According to PBEsol on r²SCAN+rVV10 geometries, La in place of Hf paired with a vacancy of O at the 180° domain wall on (110) in polar orthorhombic (Pca21) Hf0.5Zr0.5O2 (with the tetragonal pattern reversed and the polar layers in register, cations ordered in planes that alternate along c, charge +1, defect at (0, 0, 0) and (0.25, -0.25, -0.25) of the non-polar parent's cell, 3-fold O site, one defect per 74 Å² of wall) (remark: not checked against measurements; the defect changes its form as the wall passes; a layer can be half reversed, so the wall's places are only nominal; the wall slides freely from some places; the wall is held partway through a step, so it depends on the defects' spacing; uncorrected for its images' field, which can attract the wall) has a defect–wall interaction energy, with attraction counted as positive of 0.627 eV.
According to PBEsol on r²SCAN+rVV10 geometries, an Si_Al + C_N complex at the (11-20)-plane 180° domain wall in wurtzite AlN (one defect pair per 107 Å² of armchair inversion boundary, overall charge 0, nonpolar parent-cell positions (0.333, 0.667, 0) and (0.333, 0.667, -0.5)) (remark: not checked against measurements) has a defect–wall interaction energy, with attraction counted as positive of 0.039 eV and a defect energy offset between the two domains, magnitude of 0.701 eV.